monoclinic SnPt<sub>3</sub>SSe<sub>7</sub> (Pm, #6) by PBE+D3(BJ) -> ΔE<sub>f</sub> -0.4 eV atom⁻¹
HfZrSe4 (P-3m1) by DFT (LDA) -> ΔE<sub>f</sub> -1.3 eV atom⁻¹
triclinic Al2GaInSc2N6 (No. 1) by DFT-PBE (remark: doubtful: it includes the strain energy of another functional's geometry) -> ΔE<sub>f</sub> -0.9 eV atom⁻¹
MgZn4O5 (I-4m2) by SevenNet-0 (machine-learned potential) -> ΔE<sub>f</sub> -1.7 eV atom⁻¹
hexagonal ordered Ti<sub>0.75</sub>Hf<sub>0.25</sub> (P6<sub>3</sub>/mmc, #194) by DFT (r2SCAN) -> ΔE<sub>f</sub> 0.0 eV atom⁻¹
triclinic ordered Mg<sub>0.25</sub>Cd<sub>0.5</sub>Zn<sub>0.25</sub>Se (P1, #1) by DFT (r2SCAN) -> ΔE<sub>f</sub> -0.9 eV atom⁻¹
rhombohedral RbAsF<sub>6</sub> (rubidium hexafluoroarsenate(V)) (R-3, #148) by r2SCAN+D4 -> ΔE<sub>f</sub> -2.7 eV atom⁻¹
rhombohedral AlTaCSi (R3m, #160) by DFT-PBE -> ΔE<sub>f</sub> -0.2 eV atom⁻¹